## ScAgGa in P6_3/mmc, No. 194
HSE06 results
density of states within about 0.4 eV of the Fermi level: 0.481 states/eV per atom

## CaPt3Al2 in P6/mmm, No. 191, neutral interstitial Ca (Ca(i)), 36-atom cell, from the pure elements
r²SCAN results
defect formation energy: 0.05 eV

## Ni2RhAl4 in I4/mmm, No. 139
r²SCAN+rVV10 results
density of states within about 0.4 eV of the Fermi level: 0.773 states/eV per atom

## Ni2Cu in C2/c, No. 15, (001) face, 4.0 Å film
MACE-MPA-0 (machine-learned potential) results
surface energy: 1.58 J/m²

## Cr3Fe in R-3m, No. 166
HSE06 results
remark: doubtful: it includes the strain energy of another functional's geometry
energy of formation: 0.93 eV per atom

## Na2HgF4 in C2/m, No. 12, (010) face, 5.1 Å film
r²SCAN results
electron affinity: 3.79 eV

## LiSnBr3 in P2_1/m, No. 11, (010) face, 4.3 Å film
r²SCAN results
mean distance to the nearest neighbour: 2.563 Å
distance between the film's outermost nuclei: 1.903 Å
shortest distance between two atoms: 2.501 Å

## CuAu3Ag2Zn8 in Pm
PET-OMat-S (machine-learned potential) results
remark: doubtful
energy of mixing from Au2AgZn4 and Cu2AgZn4 in the R-3m structure: 5.122 meV/atom